DFT results

Formula  Symmetry  Case  Method  Remark  Result
AuSn5P4(100) slab  I4/mmm, tetragonal  film thickness 7.8 Å  DFT-PBEsol  doubtful: the k-mesh, or the interpolation on it, may be too coarse  work function 4.63 eV
Sc2Ni2Zn  Immm, orthorhombic  -  SevenNet-l3i5 (machine-learned potential)  -  E_f -0.52 eV/atom